Pd2Ni2GeSi3 [Pm]
functional: TPSS
remark: doubtful: it includes the strain energy of another functional's geometry
E_form: -0.43 eV/atom